We ran the study of a defect (r2SCAN+rVV10, against HSE06's band edges) on an interstitial Mn atom (Mn_i) in Bi3O2Se3 (No. 139) and found that its defect formation energy at mid-gap under the most favorable growth conditions is 2.70 eV and its interstitial formation energy at mid-gap (elemental reference) is -0.25 eV.
When Be at the Al position (Be_Al) in aluminum arsenate (No. 82) is calculated with the study of a defect (r2SCAN+rVV10, against HSE06's band edges, with one trapped carrier's self-interaction removed), the defect formation energy at mid-gap under the most favorable growth conditions is 1.21 eV.
When an interstitial H atom (H_i) in cobalt antimony sulfide (No. 198) is calculated with the study of a defect (r2SCAN, against HSE06's band edges), the defect formation energy at mid-gap under the most favorable growth conditions is 1.35 eV.
We ran the study of a defect (r2SCAN, against HSE06's band edges) on an interstitial Cl atom (Cl_i) in palladium diselenide (No. 15) and found that its defect formation energy at mid-gap under the most favorable growth conditions is 3.10 eV and its interstitial formation energy at mid-gap (elemental reference) is 1.90 eV.
When Sc at the Cu position (Sc_Cu) in Cu3PSe2S2 (No. 31) is calculated with the study of a defect (r2SCAN, against HSE06's band edges), the defect formation energy at mid-gap under the most favorable growth conditions is 2.68 eV and the E_form (lowest-energy defect site, midgap E_F, growth conditions favouring the defect) is 2.68 eV.
We ran the study of a defect (r2SCAN+rVV10, against HSE06's band edges) on C at the N position (C_N) in PNF2 (No. 36) and found that its defect formation energy at mid-gap under the most favorable growth conditions is 2.75 eV.
When an interstitial Ag atom (Ag_i) in Bi3Ga5O12 (No. 230) is calculated with the study of a defect (r2SCAN, against HSE06's band edges), the defect formation energy at mid-gap under the most favorable growth conditions is 4.35 eV and the interstitial formation energy at mid-gap (elemental reference) is 4.35 eV.
When interstitial S in Ga7AlO12 (P-1) is calculated with the study of a defect (r2SCAN, against HSE06's band edges), the defect formation energy at mid-gap under the most favorable growth conditions is 4.43 eV and the interstitial formation energy at mid-gap (elemental reference) is 4.43 eV.
When interstitial Ga in Sc2Mo3O12 (Pbcn) is calculated with the study of a defect (r2SCAN, against HSE06's band edges), the defect formation energy at mid-gap under the most favorable growth conditions is 0.69 eV and the interstitial formation energy at mid-gap (elemental reference) is -0.99 eV.
We ran the study of a defect (r2SCAN, against HSE06's band edges, with one trapped carrier's self-interaction removed) on Sc at the Si position (Sc_Si) in silica (No. 72) and found that its defect formation energy at mid-gap under the most favorable growth conditions is 1.97 eV.
We ran the study of a defect (r2SCAN, against HSE06's band edges) on interstitial Na in Mg2GaSbN4 (Pmn21) and found that its defect formation energy at mid-gap under the most favorable growth conditions is 1.93 eV and its Na_i formation energy (E_F at midgap, elemental Na reference) is 1.01 eV.
We ran the study of a defect (r2SCAN+rVV10, against HSE06's band edges) on interstitial Pd in In7AlAs8 (F-43m) and found that its defect formation energy at mid-gap under the most favorable growth conditions is 1.60 eV and its interstitial formation energy at mid-gap (elemental reference) is 0.82 eV.
When interstitial H in Zn3BeS4 (R3m) is calculated with the study of a defect (r2SCAN, against HSE06's band edges), the defect formation energy at mid-gap under the most favorable growth conditions is 2.01 eV.
When an interstitial H atom (H_i) in hexagonal GST-147 (No. 164) is calculated with the study of a defect (r2SCAN+rVV10, against HSE06's band edges), the defect formation energy at mid-gap under the most favorable growth conditions is 1.78 eV.
We ran the study of a defect (r2SCAN+rVV10, against HSE06's band edges) on Ta at the S position (Ta_S) in realgar (tetraarsenic tetrasulfide) (No. 14) and found that its defect formation energy at mid-gap under the most favorable growth conditions is 3.76 eV.
When interstitial Zn in Cu2HgSnTe4 (I-42m) is calculated with the study of a defect (r2SCAN, against HSE06's band edges), the defect formation energy at mid-gap under the most favorable growth conditions is 1.63 eV and the interstitial formation energy at mid-gap (elemental reference) is 0.79 eV.
We ran the study of a defect (r2SCAN, against HSE06's band edges) on an interstitial Be atom (Be_i) in Ca6Si2O (No. 14) and found that its defect formation energy at mid-gap under the most favorable growth conditions is 1.83 eV and its interstitial formation energy at mid-gap (elemental reference) is 1.72 eV.
We ran the study of a defect (r2SCAN+rVV10, against HSE06's band edges) on an interstitial Fe atom (Fe_i) in zirconium diselenide (No. 164) and found that its defect formation energy at mid-gap under the most favorable growth conditions is -0.22 eV and its interstitial formation energy at mid-gap (elemental reference) is -0.22 eV.
We ran the study of a defect (r2SCAN+rVV10, against HSE06's band edges) on Ni at the Al position (Ni_Al) in ordered In0.25Al0.75Sb (No. 215) and found that its defect formation energy at mid-gap under the most favorable growth conditions is 1.77 eV.
When Ge at the As position (Ge_As) in MgCdSn2As4 (No. 82) is calculated with the study of a defect (r2SCAN+rVV10, against HSE06's band edges), the defect formation energy at mid-gap under the most favorable growth conditions is 1.22 eV and the E_form (lowest-energy defect site, midgap E_F, growth conditions favouring the defect) is 1.22 eV.
We ran the study of a defect (r2SCAN+rVV10, against HSE06's band edges) on an interstitial Zn atom (Zn_i) in RbNa2Bi (No. 59) and found that its defect formation energy at mid-gap under the most favorable growth conditions is 0.53 eV and its interstitial formation energy at mid-gap (elemental reference) is 0.47 eV.
When Pb at the Te position (Pb_Te) in ordered Mg0.5Zn0.5Te (No. 115) is calculated with the study of a defect (r2SCAN+rVV10, against HSE06's band edges), the defect formation energy at mid-gap under the most favorable growth conditions is 2.35 eV.
When Mg at the Al position (Mg_Al) in In2AlN3 (No. 36) is calculated with the study of a defect (r2SCAN, against HSE06's band edges, with one trapped carrier's self-interaction removed), the defect formation energy at mid-gap under the most favorable growth conditions is 1.48 eV.
We ran the study of a defect (r2SCAN, against HSE06's band edges) on vanadium at the Ti position in Ba3SrTi4O12 (No. 107) and found that its defect formation energy at mid-gap under the most favorable growth conditions is -0.18 eV.